Calculated properties

DFT-r2SCAN gives an In atom (bonded to 6 O; 3.62 Å from the defect) at interstitial H (charge -1; as a hydroxyl; nearest metals Ga at 2.3 Å, Ga at 2.4 Å, Ga at 2.7 Å, Zn at 2.7 Å and Zn at 2.7 Å) in amorphous InGaZnO4 (remark: not checked against measurements; a learned potential made the glass; the structure isn't a minimum in HSE06; it may ionize in a larger cell; metals trap two of the electrons, and in HSE06 such forms are almost never as stable as charge +1; includes a lasting rearrangement of the glass; without the cell's charged background, about 0.2 eV higher per unit of positive charge; with the core hole its sign may differ) an initial-state In 1s binding energy relative to the average for indium in the defect-free film of -0.09 eV and an initial-state contribution to the In 1s binding energy shift, referenced to the same atom with no defect present of 0.21 eV.
DFT-r2SCAN predicts that an In atom (bonded to 5 O; to 6 O without the defect; 2.61 Å from the defect) at an O vacancy holding one H (charge -1; as H on metal; the missing O was bonded to 4 In; nearest metals In at 2.1 Å, In at 2.3 Å, In at 2.3 Å, In at 2.6 Å and Ga at 3.1 Å) in amorphous In-Ga-O with In:Ga = 1:1 (remark: not checked against measurements; a learned potential made the glass; it may ionize in a larger cell; metals trap two of the electrons, and in HSE06 such forms are almost never as stable as charge +1; without the cell's charged background, about 0.2 eV higher per unit of positive charge; with the core hole its sign may differ) has an initial-state In 1s binding energy relative to the average for indium in the defect-free film of -0.09 eV and an initial-state contribution to the In 1s binding energy shift, referenced to the same atom with no defect present of 0.22 eV.
DFT-r2SCAN predicts that an In atom (bonded to 5 O; 2.83 Å from the defect) at interstitial H (charge +1; as a hydroxyl; nearest metals Zn at 2.4 Å, In at 2.6 Å, Ga at 2.6 Å, In at 2.7 Å and In at 2.8 Å) in non-crystalline In–Ga–Zn oxide with [In]:[Ga]:[Zn] = 10:1:1 (remark: not checked against measurements; a learned potential made the glass; without the cell's charged background, about 0.2 eV higher per unit of positive charge; with the core hole its sign may differ) has an initial-state In 1s binding energy relative to the average for indium in the defect-free film of 0.12 eV and an initial-state contribution to the In 1s binding energy shift, referenced to the same atom with no defect present of 0.30 eV.
DFT-r2SCAN predicts that an In atom (bonded to 6 O; 3.84 Å from the defect) at an O vacancy holding one H (charge -1; as H on metal; the missing O was bonded to 2 In and 1 Ga; nearest metals In at 1.7 Å, In at 1.8 Å, In at 2.1 Å, In at 3.0 Å and In at 3.6 Å) in amorphous In-Ga-Zn oxide (In:Ga:Zn = 4:1:1) (remark: not checked against measurements; a learned potential made the glass; it may ionize in a larger cell; metals trap two of the electrons, and in HSE06 such forms are almost never as stable as charge +1; without the cell's charged background, about 0.2 eV higher per unit of positive charge; with the core hole its sign may differ) has an initial-state In 1s binding energy relative to the average for indium in the defect-free film of -0.14 eV and an initial-state contribution to the In 1s binding energy shift, referenced to the same atom with no defect present of -0.01 eV.
DFT-r2SCAN gives an In atom (neighbours O at 2.12, 2.16, 2.18, 2.19, 2.22 and 2.26 Å; nearest metal In at 2.98 Å) in amorphous In-Zn-O with In:Zn = 5:1 (defect-free, melt-quenched sample 1) (remark: not checked against measurements; a learned potential made the glass) an initial-state In 1s binding energy relative to the average for indium in the defect-free film of 0.01 eV.
DFT-r2SCAN predicts that an In atom (bonded to 5 O; to 6 O without the defect; 3.35 Å from the defect) at interstitial H (charge -1; as a hydroxyl; nearest metals In at 2.5 Å, In at 2.8 Å, In at 2.8 Å, In at 3.1 Å and In at 3.4 Å) in amorphous In-Zn-O with In:Zn = 2:1 (remark: not checked against measurements; a learned potential made the glass; metals trap two of the electrons, and in HSE06 such forms are almost never as stable as charge +1; includes a lasting rearrangement of the glass; without the cell's charged background, about 0.2 eV higher per unit of positive charge; with the core hole its sign may differ) has an initial-state In 1s binding energy relative to the average for indium in the defect-free film of -0.05 eV and an initial-state contribution to the In 1s binding energy shift, referenced to the same atom with no defect present of 0.34 eV.
DFT-r2SCAN predicts that an In atom (bonded to 6 O; 3.99 Å from the defect) at an O vacancy (charge +2; the missing O was bonded to 2 In, 1 Ga and 1 Zn; nearest metals In at 2.3 Å, In at 2.3 Å, Zn at 2.5 Å, Ga at 2.9 Å and In at 3.3 Å) in non-crystalline In–Ga–Zn oxide with [In]:[Ga]:[Zn] = 5:1:3 (remark: not checked against measurements; a learned potential made the glass; the structure isn't a minimum in HSE06; includes a lasting rearrangement of the glass; without the cell's charged background, about 0.2 eV higher per unit of positive charge; with the core hole its sign may differ) has an initial-state In 1s binding energy relative to the average for indium in the defect-free film of 0.05 eV and an initial-state contribution to the In 1s binding energy shift, referenced to the same atom with no defect present of 0.17 eV.
DFT-r2SCAN gives an In atom (with a share of the trapped electrons; neighbours O at 2.09, 2.26 and 2.32 Å; nearest metal Zn at 2.60 Å; 3.84 Å from the defect) at interstitial H (charge -1; as a hydroxyl; nearest metals Ga at 2.4 Å, Zn at 2.5 Å, In at 2.6 Å, Zn at 2.7 Å and Ga at 3.1 Å) in amorphous In-Ga-Zn oxide (In:Ga:Zn = 2:1:1) (remark: not checked against measurements; a learned potential made the glass; metals trap two of the electrons, and in HSE06 such forms are almost never as stable as charge +1; includes a lasting rearrangement of the glass; without the cell's charged background, about 0.2 eV higher per unit of positive charge; with the core hole its sign may differ) an initial-state In 1s binding energy relative to the average for indium in the defect-free film of 0.48 eV and an initial-state contribution to the In 1s binding energy shift, referenced to the same atom with no defect present of 0.35 eV.
DFT-r2SCAN gives an In atom (bonded to 6 O; 3.89 Å from the defect) at an O vacancy holding one H (charge -1; as H on metal; the missing O was bonded to 2 In and 1 Ga; nearest metals In at 1.8 Å, In at 2.2 Å, Ga at 2.9 Å, Ga at 3.2 Å and Ga at 3.2 Å) in amorphous In-Ga-O with In:Ga = 2:1 (remark: not checked against measurements; a learned potential made the glass; it may ionize in a larger cell; metals trap two of the electrons, and in HSE06 such forms are almost never as stable as charge +1; without the cell's charged background, about 0.2 eV higher per unit of positive charge; with the core hole its sign may differ) an initial-state In 1s binding energy relative to the average for indium in the defect-free film of -0.25 eV and an initial-state contribution to the In 1s binding energy shift, referenced to the same atom with no defect present of 0.12 eV.
DFT-r2SCAN predicts that an In atom (bonded to 5 O; 3.40 Å from the defect) at interstitial H (charge -1; as a hydroxyl; nearest metals Ga at 2.2 Å, Zn at 2.2 Å, Ga at 2.5 Å, Zn at 2.6 Å and In at 3.1 Å) in amorphous In-Ga-Zn oxide (In:Ga:Zn = 4:2:3) (remark: not checked against measurements; a learned potential made the glass; metals trap two of the electrons, and in HSE06 such forms are almost never as stable as charge +1; includes a lasting rearrangement of the glass; without the cell's charged background, about 0.2 eV higher per unit of positive charge; with the core hole its sign may differ) has an initial-state In 1s binding energy relative to the average for indium in the defect-free film of 0.12 eV and an initial-state contribution to the In 1s binding energy shift, referenced to the same atom with no defect present of -0.12 eV.
DFT-r2SCAN predicts that an In atom (neighbours O at 2.08, 2.09, 2.14, 2.18 and 2.20 Å; nearest metal In at 3.16 Å; 2.32 Å from the defect) at an O vacancy (charge +2; the missing O was bonded to 4 In; nearest metals In at 2.3 Å, In at 2.5 Å, In at 2.5 Å, In at 2.6 Å and In at 3.1 Å) in a-In2O3 (remark: not checked against measurements; a learned potential made the glass; without the cell's charged background, about 0.2 eV higher per unit of positive charge; with the core hole its sign may differ) has an initial-state In 1s binding energy relative to the average for indium in the defect-free film of 0.22 eV and an initial-state contribution to the In 1s binding energy shift, referenced to the same atom with no defect present of 0.82 eV.
DFT-r2SCAN predicts that an In atom (bonded to 5 O; to 6 O without the defect; 2.45 Å from the defect) at an O vacancy holding two H (charge +2; as one H on metal and a hydroxyl; the missing O was bonded to 2 In and 2 Zn; nearest metals In at 2.0 Å, Zn at 2.2 Å, In at 2.4 Å, Zn at 2.7 Å and Zn at 3.1 Å) in non-crystalline In–Ga–Zn oxide with [In]:[Ga]:[Zn] = 3:1:1 (remark: not checked against measurements; a learned potential made the glass; without the cell's charged background, about 0.2 eV higher per unit of positive charge; with the core hole its sign may differ) has an initial-state In 1s binding energy relative to the average for indium in the defect-free film of 0.47 eV and an initial-state contribution to the In 1s binding energy shift, referenced to the same atom with no defect present of 0.48 eV.
DFT-r2SCAN gives an In atom (bonded to 5 O and 1 H; to 6 O without the defect; 2.13 Å from the defect) at an O vacancy holding one H (charge +1; as H on metal; the missing O was bonded to 3 In; nearest metals In at 2.1 Å, In at 2.3 Å, In at 2.6 Å, In at 2.9 Å and In at 3.3 Å) in non-crystalline In–Ga–Zn oxide with [In]:[Ga]:[Zn] = 5:1:6 (remark: not checked against measurements; a learned potential made the glass; without the cell's charged background, about 0.2 eV higher per unit of positive charge; with the core hole its sign may differ) an initial-state In 1s binding energy relative to the average for indium in the defect-free film of 0.07 eV and an initial-state contribution to the In 1s binding energy shift, referenced to the same atom with no defect present of 0.36 eV.
DFT-r2SCAN predicts that an In atom (bonded to 5 O; 3.31 Å from the defect) at interstitial H (charge -1; as H on metal; nearest metals In at 1.8 Å, In at 2.0 Å, In at 3.0 Å, Ga at 3.0 Å and Zn at 3.2 Å) in non-crystalline In–Ga–Zn oxide with [In]:[Ga]:[Zn] = 2:1:2 (remark: not checked against measurements; a learned potential made the glass; usually not the lowest form at this charge; without the cell's charged background, about 0.2 eV higher per unit of positive charge; with the core hole its sign may differ) has an initial-state In 1s binding energy relative to the average for indium in the defect-free film of 0.39 eV and an initial-state contribution to the In 1s binding energy shift, referenced to the same atom with no defect present of -0.04 eV.
DFT-r2SCAN gives an In atom (bonded to 5 O; to 6 O without the defect; 2.66 Å from the defect) at an O vacancy (charge +2; the missing O was bonded to 2 In and 2 Zn; nearest metals In at 2.2 Å, Zn at 2.5 Å, Zn at 2.5 Å, In at 2.7 Å and In at 3.2 Å) in amorphous In-Zn-O with In:Zn = 1:3 (remark: not checked against measurements; a learned potential made the glass; without the cell's charged background, about 0.2 eV higher per unit of positive charge; with the core hole its sign may differ) an initial-state In 1s binding energy relative to the average for indium in the defect-free film of 0.26 eV and an initial-state contribution to the In 1s binding energy shift, referenced to the same atom with no defect present of 0.09 eV.
DFT-r2SCAN predicts that an In atom (bonded to 5 O; to 6 O without the defect; 2.32 Å from the defect) at an O vacancy (charge +2; the missing O was bonded to 3 In and 1 Ga; nearest metals In at 2.2 Å, Ga at 2.3 Å, In at 2.3 Å, In at 2.8 Å and Ga at 3.1 Å) in amorphous In-Ga-O with In:Ga = 3:1 (remark: not checked against measurements; a learned potential made the glass; without the cell's charged background, about 0.2 eV higher per unit of positive charge; with the core hole its sign may differ) has an initial-state In 1s binding energy relative to the average for indium in the defect-free film of 0.72 eV and an initial-state contribution to the In 1s binding energy shift, referenced to the same atom with no defect present of 0.55 eV.
DFT-r2SCAN predicts that an In atom (neighbours O at 2.12, 2.13, 2.18, 2.20 and 2.34 Å; H at 1.86 Å; nearest metal In at 3.04 Å; 1.86 Å from the defect) at interstitial H (charge -1; as H on metal; nearest metals In at 1.9 Å, In at 2.0 Å, Ga at 2.6 Å, Ga at 3.1 Å and In at 3.1 Å) in non-crystalline In–Ga–Zn oxide with [In]:[Ga]:[Zn] = 2:2:1 (remark: not checked against measurements; a learned potential made the glass; usually not the lowest form at this charge; without the cell's charged background, about 0.2 eV higher per unit of positive charge; with the core hole its sign may differ) has an initial-state In 1s binding energy relative to the average for indium in the defect-free film of -0.09 eV and an initial-state contribution to the In 1s binding energy shift, referenced to the same atom with no defect present of -0.04 eV.